WTa3S3Se5 (space group No. 6) by PET-MAD-S 1.6 (machine-learned potential) (remark: doubtful: it includes the strain energy of another functional's geometry) -> formation energy -0.96 eV/atom